r²SCAN predicts that an O atom (bonded to 3 In and 1 Ga at 2.03 to 2.31 Å) in amorphous InGaZnO4 of low density (4.75 g/cm³) (defect-free, quenched sample 7) (remark: such values missed their lab check; a learned potential made the glass) has a quadrupole coupling C_Q of ¹⁷O of -3.37 MHz and a field-gradient asymmetry η of 0.47.

transition-state theory on HSE06-D3(BJ)//r²SCAN+rVV10 predicts that the reaction O-H* + hexyne → O-(hexyne·H)* (hexyne = 3-hexyne) on amorphous SiO$_2$ with 4.1 OH/nm² (1.45 nm² surface unit cell, gas-phase pressure of 10 Pa) (remark: r2SCAN+rVV10 missed its lab check on sticking probabilities; one patch of a glass that a learned potential made; the slab has a lower form) has a Arrhenius activation energy of the reaction from the adsorbed state (250 °C) of 1.66 eV, a log10 of the rate constant of the reaction from the adsorbed state in s⁻¹ (250 °C) of -5.0, a log10 of the reverse rate constant in s⁻¹ (250 °C) of -9.4 and a log10 of the reaction probability per collision (250 °C) of -13.6.